Simulation summary

## the reaction MoO2Cl2* → MoOCl2* + O* on Mo(321) precovered with 10.8 O per nm², 1.11 nm² cell
harmonic transition-state theory on optB88-vdW//rev-vdW-DF2 results
remark: the same calculation in rev-vdW-DF2 missed its lab check on clean surfaces' barriers; the barrier may be far too high, as the path may not begin at the reactant's lowest pose; the saddle has no imaginary mode on a rigid slab; the layer rearranges into a higher form than its reference, and a lower one may exist; an earlier saddle may be higher; may be too fast, as any rise to the separated fragments isn't counted
log10 of the probability of reaction per impinging gas molecule at 300 °C, provided the layer does not block it: 0.0

## the reaction NH3* → NH2* + H* on Ru(10-15) precovered with 8.9 O per nm², 1.35 nm² cell
harmonic transition-state theory on RPBE//rev-vdW-DF2 results
remark: the barrier may be too high, as the path starts above the reactants' lowest state; the layer rearranges into a higher form than its reference, and a lower one may exist; the search may have missed a lower arrangement of the layer; any barrier to entering the layer is left out
log10 of the probability of reaction per impinging gas molecule at 300 °C, provided the layer does not block it: -8.0

## reaction Rh(acac)(cod)* → Rh(acac)* + cod* on Rh(111) precovered with 10.2 Si per nm², 1.57 nm² cell, acac: acetylacetonate, cod: 1,5-cyclooctadiene
harmonic transition-state theory on rev-vdW-DF2 results
remark: this method missed its lab check on clean surfaces' barriers; the barrier may be far too high, as the path may not begin at the reactant's lowest pose; the surface itself rearranges; only an estimate, as no saddle converged; may be too fast, as any rise to the separated fragments isn't counted
log10 γ at 300 °C, γ = reaction probability per gas-surface collision: 0.0

## reaction Ir(EtCp)(cod)* → Ir(cyclo[CCH2CH2CHCHCH2CH2CH])(EtCp)* + H* on Ir(111) precovered with 3.7 NH per nm², 1.61 nm² cell, cod: 1,5-cyclooctadiene
harmonic transition-state theory on r²SCAN+rVV10//rev-vdW-DF2 results
remark: the same calculation in rev-vdW-DF2 missed its lab check on clean surfaces' barriers; the search may have missed a lower arrangement of the layer; any barrier to entering the layer is left out; may be too fast, as any rise to the separated fragments isn't counted
log10 of the probability of reaction per impinging gas molecule at 300 °C, provided the layer does not block it: 0.0

## the reaction Cu(hfac)(vtms)* → Cu(hfac)* + vtms* on Al-terminated θ-CuAl2(001) precovered with 15.9 Al per nm², 1.83 nm² cell, hfac: hexafluoroacetylacetonate, vtms: vinyltrimethylsilane, SiC5H12
harmonic transition-state theory on rev-vdW-DF2 results
remark: this method missed its lab check on clean surfaces' barriers; the surface itself rearranges; only an estimate, as no saddle converged; may be too fast, as any rise to the separated fragments isn't counted; further bonds break past the saddle
log10 γ at 300 °C, γ = reaction probability per gas-surface collision: 0.0